When amorphous Si58H42 at 1.881 g/cm³ is calculated with r2SCAN+rVV10 (remark: a learned potential made the glass), the Young's modulus E is 56.5 GPa, the average coordination number is 3.98, the average bond length d$_{avg}$ is 2.338 angstrom, the energy of formation is 0.170 eV atom⁻¹ and the scalar pressure is 1.9 GPa.
When glassy BN:H (43 at.% B, 30 at.% N and 27 at.% H, mass density 2.656 g cm⁻³) is calculated with r2SCAN+rVV10 (remark: a learned potential made the glass), the Young's modulus E is 400 GPa, the average coordination number is 4.03, the average bond length d$_{avg}$ is 1.579 angstrom, the energy of formation is -0.444 eV atom⁻¹ and the scalar pressure is 19 GPa.
When glassy Si:H (82 at.% Si and 18 at.% H, mass density 2.139 g cm⁻³) is calculated with r2SCAN+rVV10 (remark: a learned potential made the glass), the Young's modulus E is 93.9 GPa, the average coordination number is 3.99, the average bond length d$_{avg}$ is 2.354 angstrom, the energy of formation is 0.234 eV atom⁻¹ and the scalar pressure is 0.31 GPa.
We ran r2SCAN+rVV10 on glassy SiN:H (70 at.% Si, 22 at.% N and 8 at.% H, mass density 2.144 g cm⁻³) (remark: a learned potential made the glass) and found that its Young's modulus E is 100 GPa, its average coordination number is 3.68, its average bond length d$_{avg}$ is 2.147 angstrom, its energy of formation is -0.151 eV atom⁻¹ and its scalar pressure is -3.6 GPa.
We ran r2SCAN+rVV10 on glassy SiC:H (11 at.% Si, 52 at.% C and 37 at.% H, mass density 1.723 g cm⁻³) (remark: a learned potential made the glass) and found that its Young's modulus E is 80.3 GPa, its average coordination number is 3.45, its average bond length d$_{avg}$ is 1.654 angstrom, its energy of formation is 0.168 eV atom⁻¹ and its scalar pressure is 1.4 GPa.
We ran r2SCAN+rVV10 on glassy SiC:H (73 at.% Si, 14 at.% C and 13 at.% H, mass density 2.281 g cm⁻³) (remark: a learned potential made the glass) and found that its Young's modulus E is 119 GPa, its average bond length d$_{avg}$ is 2.219 angstrom, its energy of formation is 0.239 eV atom⁻¹ and its scalar pressure is -1.6 GPa.
When glassy SiN:H (46 at.% Si, 40 at.% N and 14 at.% H, mass density 2.864 g cm⁻³) is calculated with r2SCAN+rVV10 (remark: a learned potential made the glass), the Young's modulus E is 211 GPa, the average coordination number is 3.57, the average bond length d$_{avg}$ is 1.848 angstrom, the energy of formation is -0.649 eV atom⁻¹ and the scalar pressure is 4.4 GPa.
We ran r2SCAN+rVV10 on glassy SiBC:H (25 at.% Si, 58 at.% B, 8 at.% C and 9 at.% H, mass density 1.872 g cm⁻³) (remark: a learned potential made the glass) and found that its Young's modulus E is 119 GPa, its average coordination number is 4.97, its average bond length d$_{avg}$ is 1.903 angstrom, its energy of formation is 0.293 eV atom⁻¹ and its scalar pressure is -4.4 GPa.
We ran r2SCAN+rVV10 on amorphous B70C30 at 2.529 g/cm³ (remark: a learned potential made the glass) and found that its Young's modulus E is 391 GPa, its average coordination number is 4.96, its average bond length d$_{avg}$ is 1.711 angstrom, its energy of formation is 0.280 eV atom⁻¹ and its scalar pressure is -1.2 GPa.
We ran r2SCAN+rVV10 on amorphous C77H23 at 2.461 g/cm³ (remark: a learned potential made the glass) and found that its Young's modulus E is 338 GPa, its average coordination number is 3.41, its average bond length d$_{avg}$ is 1.482 angstrom, its energy of formation is 0.388 eV atom⁻¹ and its scalar pressure is 12 GPa.
We ran r2SCAN+rVV10 on amorphous Si69N31 at 2.645 g/cm³ (remark: a learned potential made the glass) and found that its Young's modulus E is 160 GPa, its average coordination number is 3.66, its average bond length d$_{avg}$ is 2.045 angstrom, its energy of formation is -0.393 eV atom⁻¹ and its scalar pressure is 0.22 GPa.
We ran r2SCAN+rVV10 on glassy BN:H (46 at.% B, 27 at.% N and 27 at.% H, mass density 2.363 g cm⁻³) (remark: a learned potential made the glass) and found that its Young's modulus E is 266 GPa, its average coordination number is 4.01, its average bond length d$_{avg}$ is 1.586 angstrom, its energy of formation is -0.462 eV atom⁻¹ and its scalar pressure is 10 GPa.
We ran r2SCAN+rVV10 on amorphous Si68H32 at 2.102 g/cm³ (remark: a learned potential made the glass) and found that its Young's modulus E is 80.0 GPa, its average coordination number is 4.01, its average bond length d$_{avg}$ is 2.333 angstrom, its energy of formation is 0.203 eV atom⁻¹ and its scalar pressure is 3.1 GPa.
We ran r2SCAN+rVV10 on amorphous Si38C35H21O6 at 2.064 g/cm³ (remark: a learned potential made the glass) and found that its Young's modulus E is 120 GPa, its average bond length d$_{avg}$ is 1.892 angstrom, its energy of formation is -0.141 eV atom⁻¹ and its scalar pressure is -5.5 GPa.
When glassy SiC$_{1.515}$N$_{0.515}$ (mass density 2.460 g cm⁻³) is calculated with r2SCAN+rVV10 (remark: a learned potential made the glass), the Young's modulus E is 193 GPa, the average coordination number is 3.36, the average bond length d$_{avg}$ is 1.745 angstrom, the energy of formation is 0.111 eV atom⁻¹ and the scalar pressure is -3.8 GPa.
We ran r2SCAN+rVV10 on glassy SiC:H (10 at.% Si, 55 at.% C and 35 at.% H, mass density 2.283 g cm⁻³) (remark: a learned potential made the glass) and found that its Young's modulus E is 198 GPa, its average coordination number is 3.60, its average bond length d$_{avg}$ is 1.642 angstrom, its energy of formation is 0.245 eV atom⁻¹ and its scalar pressure is 11 GPa.
We ran r2SCAN+rVV10 on glassy Si:H (95 at.% Si and 5 at.% H, mass density 2.381 g cm⁻³) (remark: a learned potential made the glass) and found that its Young's modulus E is 117 GPa, its average bond length d$_{avg}$ is 2.337 angstrom, its energy of formation is 0.255 eV atom⁻¹ and its scalar pressure is 2.8 GPa.
When amorphous B63H27Si10 at 2.203 g/cm³ is calculated with r2SCAN+rVV10 (remark: a learned potential made the glass), the Young's modulus E is 211 GPa, the average coordination number is 5.86, the average bond length d$_{avg}$ is 1.814 angstrom, the energy of formation is 0.139 eV atom⁻¹ and the scalar pressure is 10 GPa.
We ran r2SCAN+rVV10 on glassy C:H (90 at.% C and 10 at.% H, mass density 2.326 g cm⁻³) (remark: a learned potential made the glass) and found that its Young's modulus E is 296 GPa, its average coordination number is 3.19, its average bond length d$_{avg}$ is 1.448 angstrom, its energy of formation is 0.529 eV atom⁻¹ and its scalar pressure is 2.3 GPa.
When glassy SiCN:H (37 at.% Si, 18 at.% C, 23 at.% N and 22 at.% H, mass density 2.728 g cm⁻³) is calculated with r2SCAN+rVV10 (remark: a learned potential made the glass), the Young's modulus E is 235 GPa, the average bond length d$_{avg}$ is 1.826 angstrom, the energy of formation is -0.423 eV atom⁻¹ and the scalar pressure is 0.66 GPa.
We ran r2SCAN+rVV10 on glassy SiC$_{0.446}$N$_{0.092}$ (mass density 2.643 g cm⁻³) (remark: a learned potential made the glass) and found that its Young's modulus E is 196 GPa, its average bond length d$_{avg}$ is 2.054 angstrom, its energy of formation is 0.114 eV atom⁻¹ and its scalar pressure is -4.6 GPa.
We ran r2SCAN+rVV10 on glassy SiC$_{0.667}$ (mass density 2.342 g cm⁻³) (remark: a learned potential made the glass) and found that its Young's modulus E is 159 GPa, its average bond length d$_{avg}$ is 2.018 angstrom, its energy of formation is 0.303 eV atom⁻¹ and its scalar pressure is -7.4 GPa.
We ran r2SCAN+rVV10 on glassy SiN:H (60 at.% Si, 13 at.% N and 27 at.% H, mass density 1.966 g cm⁻³) (remark: a learned potential made the glass) and found that its Young's modulus E is 72.2 GPa, its average coordination number is 3.77, its average bond length d$_{avg}$ is 2.197 angstrom, its energy of formation is -0.0549 eV atom⁻¹ and its scalar pressure is -1.6 GPa.
We ran r2SCAN+rVV10 on glassy SiB$_{0.786}$ (mass density 2.195 g cm⁻³) (remark: a learned potential made the glass) and found that its Young's modulus E is 134 GPa, its average coordination number is 4.63, its average bond length d$_{avg}$ is 2.080 angstrom, its energy of formation is 0.326 eV atom⁻¹ and its scalar pressure is -4.0 GPa.